Computed values

1. AgO3W (Pm-3m, #221): SevenNet-l3i5 (machine-learned potential) longitudinal speed of sound in a polycrystal 4.566 km/s, transverse speed of sound in a polycrystal 1.540 km/s, elastic Debye temperature 222.6 K
2. Co2LiSn (Fm-3m, #225), on the lattice of LiPd2Sn: MACE-MPA-0 (machine-learned potential) longitudinal speed of sound in a polycrystal 3.705 km/s, transverse speed of sound in a polycrystal 2.300 km/s, elastic Debye temperature 299.7 K
3. Cl6Cs2NaSb double perovskite: PET-MAD-S 1.6 (machine-learned potential) longitudinal speed of sound in a polycrystal 3.332 km/s, transverse speed of sound in a polycrystal 1.893 km/s, elastic Debye temperature 198.8 K
4. Si: GGA-PBE longitudinal speed of sound in a polycrystal 8.681 km/s, transverse speed of sound in a polycrystal 5.241 km/s, elastic Debye temperature 630.9 K [measured: longitudinal speed of sound = 9 km/s (cubic), transverse speed of sound = 5.84 km/s (approximate), Debye temperature = 645 K (cubic, single crystal)]